trigonal InSiTe<sub>3</sub> (space group P-31m); HSE06+D3(BJ); theoretical smallest direct gap 1.279 eV; median energy of the optical transitions 4.023 eV
tetragonal ZrSnSi<sub>2</sub>O<sub>8</sub> (space group I-4), -1.5% (001) biaxial strain; LDA; mean electron effective mass 0.50 m_e
tetragonal Sr<sub>2</sub>ZnBN<sub>3</sub> (space group P4/mmm); r2SCAN; density 4.405 g/cm³; mean distance to the nearest neighbour 1.996 Å; lattice constant a 3.433 Å; lattice constant c 9.387 Å; mean distance from the Zn site to its 6 nearest neighbours 2.737 Å
rhombohedral zinc monoselenide (ZnSe) (space group R3m); HSE06; theoretical band gap 2.41 eV; vs measured: ZnSe (sphalerite, F-43m): band gap 2.58 eV (at Γ)
ZrVNbSb (space group I4/mmm); WC; theoretical band gap 0.00 eV
tetragonal Mg<sub>2</sub>HfTiIr<sub>2</sub>Zn<sub>2</sub> (space group P-4m2); r2SCAN; theoretical band gap 0.00 eV
rhombohedral CdPbSSe (space group R3m); LDA (VWN); hole mass (harmonic mean over directions) 0.426 m_e
tetragonal ordered Tl<sub>2</sub>Se<sub>2.5</sub>Te<sub>0.5</sub> (space group I4/m); vdW-DF; density of states within about 0.2 eV of the Fermi level 0.529 states/eV per atom